Simulation summary

We ran the study of adsorption in HSE06 (starting from r2SCAN+rVV10's structures) on a Mg2Sn2As3P(100) slab (C2) and found that its HSE06 adsorption energy of CO is -0.29 eV. We ran the study of adsorption in HSE06 (starting from r2SCAN's structures) on the (101) surface of Ba2MnGe2O7 (P-421m) and found that its HSE06 adsorption energy of CO is -0.33 eV, its HSE06 adsorption energy of H2O is -0.98 eV and its HSE06 adsorption energy difference (CO minus H2O) is 0.64 eV. We ran the study of adsorption in HSE06 (starting from r2SCAN's structures) on a Cu2HgGeSe2S2(100) slab (C2) and found that its HSE06 adsorption energy of CO is -0.40 eV. When a ScNbNi2Sn2(11-20) slab (R3m) is calculated with the study of adsorption in HSE06 (starting from r2SCAN+rVV10's structures), the HSE06 adsorption energy of CO is -2.30 eV.